First-principles data

ordered In₀.₂₅Ga₀.₇₅BO₃ in R32, #155, gap: G0W0 / the Bethe-Salpeter equation (on r²SCAN's bands, from G0W0's gap) / computed photon energy of the first bright exciton (counted from G0W0's gap): 5.06 eV